Calculated properties

PBE gives Ge3C (P-4m2) a lattice constant a of 3.644 Å, a c of 5.296 Å, a ρ_calc of 5.429 g/cc, a mean nearest-neighbour (NN) spacing of 2.191 Å, a shortest bond length from C to its first coordination sphere of 2.123 Å and a maximum first-shell bond length around carbon of 2.123 Å.

r2SCAN predicts that GeO5VY (P-1) has a highest spin magnetic moment among all atomic sites of 1.880 Bohr magnetons.

PBE predicts that ZrMo2N3 (C2/m) has a density of electronic states g(E) within roughly 0.4 eV on either side of the Fermi level of 0.516 states/eV per atom.

r2SCAN gives AgCs2F6Y (Fm-3m) (+1.5% isotropic strain within the (110) plane) an average electron effective mass of 0.54 m_e.

HSE06 predicts that HfS4Sn (Imma) has a computed minimum vertical band gap of 1.239 eV.

AM05 gives rutile-type zirconium oxide (+2.4% isotropic strain within the (100) plane) a computed band gap Eg of 3.4 eV. Experimentally, unstrained ZrO2 (phase not stated) has a band gap of 5.8 eV (indirect).

PET-MAD-S 1.6 (machine-learned potential) predicts that Au2InPd (P4/mmm) (-1% isotropic strain within the (001) plane) (remark: without LO-TO splitting) has a highest phonon wavenumber at q = 0 (without LO–TO splitting) of 163 cm^-1.

PBE gives BiCl12Cs4Ta (R-3m) (remark: doubtful) a c of 38.37 Å.

LDA predicts that AsRu2Si (Fm-3m) has a mean atomic volume of 13 Å³/atom.

PBE gives GeNi2Pt2Si3 (Pm) (uniaxial strain ∥ [100]: -0.75%) a mean atomic volume of 14 Å³/atom.

PBEsol predicts that tetragonal magnesium difluoride (-0.5% isotropic strain within the (001) plane) has a strain energy per atom of 0.505 meV per atom and a half-trace of the in-plane stress tensor (compression negative) of -0.958 GPa.

PET-OMat-S (machine-learned potential) gives Co9Ta2Ti (P4/mmm) (remark: without LO-TO splitting) a highest phonon wavenumber at q = 0 (without LO–TO splitting) of 275 cm^-1.

PBE gives BiCaNi2Sb (P4/nmm) a mean atomic volume of 21 Å³/atom.

PBE predicts that ordered Ta0.5Nb0.5P (Imm2) (-1% isotropic strain within the (001) plane) has a mean atomic volume of 16 Å³/atom.

r2SCAN predicts that ordered BeTe0.25Se0.75 (P-43m) has a computed minimum vertical band gap of 2.492 eV.

PBEsol predicts that CO2Ti2 (I-4m2) (uniaxial strain ∥ [100]: +3%) (remark: without LO-TO splitting) has a highest phonon wavenumber at q = 0 (without LO–TO splitting) of 709 cm^-1.